First-principles data

MVS run on In7AlP7As (Pm), neutral P vacancy (site 2 of 7), 32-atom cell (remark: doubtful) finished: total magnetization of the cell = 0.333 μ_B, maximum local spin moment = 0.060 μ_B
HISS+SOC run on (110) Cs2KRhCl6 surface (Fm-3m), 14.9 Å film finished: theoretical band-gap energy = 3.94 eV
HSE06 run on Fr2AlSb2 (C2/c), neutral Al antisite on the Sb site, 30-atom cell finished: DOS within ~0.4 eV of EF = 0.450 states/eV per atom
PET-OMAD-S (machine-learned potential) run on ordered Sn0.5Ge0.5 (R3m), neutral Sn vacancy (site 5 of 7), 42-atom cell, Ge-rich finished: defect formation enthalpy ΔHf = 0.80 eV
r2SCAN run on SrY2S3 (P-3m1) finished: DOS within ~0.2 eV of EF = 0.319 states/eV per atom
HSE06 run on (11-20) LaHfAu2Ga2 surface (P-6m2), 8.9 Å film finished: DOS within ~0.2 eV of EF = 0.532 states/eV per atom
PBEsol run on CsRbBr2F2 (I4mm), (100) surface, 8.3 Å film finished: γ_surf = 0.23 J m-2
PET-MAD-S 1.6 (machine-learned potential) run on YAu4Zn3 (R-3m) finished: bulk elastic modulus = 98 GPa
HSE06 run on rhombohedral BiAlO3 (R3c), P incorporated on the Al sublattice, 1 in 8 finished: unit-cell parameter a = 5.445 angstrom, c lattice constant = 13.56 angstrom, ⟨dNN⟩ (dopant site, 6-fold coordination) = 2.085 angstrom, ΔV_atom/V_atom = 4.330 %
OFR2 run on Sc2Ni6Si, film, in (0001) orientation,, about 11 Å thick (on the ordered crystal's own axes) finished: electron work function = 4.54 eV
r2SCAN run on Zr8OsRu (P-1) finished: mass density = 8.164 g/cm³, average nearest-neighbor distance = 2.824 angstrom, unit-cell parameter a = 5.840 angstrom, cell length b = 5.840 angstrom, c lattice constant = 6.622 angstrom, mean bond length at the Ru site for 8-fold coordination = 2.826 angstrom
WC run on (100) Ta4Co5 surface (I4/mmm), 12.0 Å film finished: DOS within ~0.2 eV of EF = 0.976 states/eV per atom
PBEsol run on Ca2Cu4GeAs3 (P-4m2) finished: theoretical band-gap energy = 0.00 eV
PBEsol run on Ga3Al3P4As2 (Pm), Sn incorporated on the As sublattice (next to 1 Al and 3 Ga), 1 in 4 finished: theoretical largest Eg near the Fermi energy = 0.289 eV, theoretical energy gap between occupied and unoccupied states = 0.000 eV
vdW-DF3-opt2 run on ordered GaP0.5As0.5 (P4/mmm) finished: average volume per atom = 18.2 A^3/atom
HISS run on GaSF (Pnnm), 2D form, 1 layer finished: me* = 0.35 m_0
MACE-MPA-0 (machine-learned potential) run on VW2B2 (P4/mbm), Sn substituting for V, 1 in 6 finished: substitution energy E_sub = 3.65 eV
HSE06 run on Rb7Au5O2 (Immm), N incorporated on the O sublattice, 1 in 4 (remark: doubtful: it includes the strain energy of another functional's geometry) finished: substitution energy E_sub = 3.92 eV
HSE06 run on titanite-type CaAlSiO4F, In incorporated on the Si sublattice, 1 in 4 finished: unit-cell parameter a = 6.597 angstrom, cell length b = 8.663 angstrom, c lattice constant = 7.151 angstrom, ⟨dNN⟩ (dopant site, 4-fold coordination) = 2.002 angstrom, ΔV_atom/V_atom = 5.317 %
PET-OMat-S (machine-learned potential) run on Ti3Ta2Ru4Co (P4mm) finished: formation energy from the elements = -0.50 eV atom⁻¹
r2SCAN run on ZnAs2 (P21/c), In substituting for Zn (site 2 of 2), 1 in 16 finished: unit-cell parameter a = 9.280 angstrom, cell length b = 7.707 angstrom, c lattice constant = 8.109 angstrom, ⟨dNN⟩ (dopant site, 4-fold coordination) = 2.652 angstrom, ΔV_atom/V_atom = 1.433 %
PBEsol run on Rb2SnZn2Te4 (P-1), neutral Te vacancy (3-fold site), 27-atom cell finished: average outward relaxation of the first-neighbor shell around the defect = -0.365 angstrom, maximum displacement of a host atom from its unrelaxed position = 0.619 angstrom
r2SCAN run on CdSn4Te5 (I4), (110) surface, 13.9 Å film finished: ionisation energy = 4.29 eV
r2SCAN run on (100) HfAsP surface (P4/nmm), 3.6 Å film finished: average nearest-neighbor distance = 2.490 angstrom, slab thickness between the outermost nuclei = 3.054 angstrom, shortest interatomic distance d_min = 2.470 angstrom
HSE06 run on (11-20) SrPdF6 surface (R-3m), 7.3 Å film finished: ionisation energy = 10.31 eV
PBEsol+DMFT run on VW3N4 (Imm2) finished: largest local d moment surviving at long times in the paramagnet = 0.247 μ_B, largest instantaneous d-shell moment m_inst = 1.755 μ_B, mass enhancement factor = 1.135
rev-vdW-DF2 run on MnS2 (P63mc), 2D form, 4 layers finished: average nearest-neighbor distance = 2.319 angstrom, height difference Δz between the highest and lowest atoms = 19.68 angstrom, average interlayer distance d = 5.663 angstrom
r2SCAN+rVV10 run on SnSb2Te4 (R-3m), W incorporated on the Sb sublattice, 1 in 8 finished: substitution energy E_sub = 1.63 eV
HSE06 run on (110) TaCoAl2 surface (P4/mmm), 6.0 Å film finished: theoretical band-gap energy = 0.00 eV
PBEsol run on (010) Ag2CuZn3 surface (Cmmm), 6.3 Å film finished: DOS within ~0.2 eV of EF = 0.412 states/eV per atom
rMS-RPBEl run on La3P2S (P-3m1), neutral La vacancy (next to 3 P and 3 S), 54-atom cell (remark: doubtful) finished: DOS within ~0.4 eV of EF = 0.233 states/eV per atom
PBEsol run on (10-10) CdZn2Se3 surface (P31m), 6.1 Å film finished: ionisation energy = 5.77 eV